formula	functional	remark	through-plane migration barrier across the sheet from the deepest site [eV]
single Ta atom on free-standing monolayer 1H-MoTe2 with one Te of the top layer substituted by O	rev-vdW-DF2 on r²SCAN+rVV10 geometries	not checked against measurements; the top is a crossing of two electronic states; the path crosses beside the opening	4.54
one Pb atom on free-standing monolayer 1H-MoSe2 with one Mo vacancy	rev-vdW-DF2 on r²SCAN+rVV10 geometries	not checked against measurements; leaving the opening costs more	1.26
one V atom on free-standing monolayer 1H-WSe2 with O in place of one Se of the upper face	RPBE on r²SCAN+rVV10 geometries	not checked against measurements; the path crosses beside the opening; assumes that the spin changes freely; a lower state that displaces an atom of the sheet isn't counted	1.50
isolated Pd atom on substrate-free 1T-ZrS2 single layer with a cross-layer S vacancy pair on nearest-neighbour top and bottom sites	rev-vdW-DF2 on r²SCAN+rVV10 geometries	not checked against measurements; the empty opening is metastable	0.95